First-principles data

## Ta2VN3 in Cm
r2SCAN results
average distance from the V site to its 6 nearest neighbors: 2.165 Å

## Ta2V2CN3 in Pm, monoclinic
r2SCAN results
average distance from the V site to its 6 nearest neighbors: 2.139 Å

## VHf2S2Se4 in C2, monoclinic
r2SCAN+rVV10 results
average distance from the V site to its 6 nearest neighbors: 2.515 Å

## HfVSe2Te2 in P2/m, monoclinic
r2SCAN+D3(BJ) results
average distance from the V site to its 6 nearest neighbors: 2.687 Å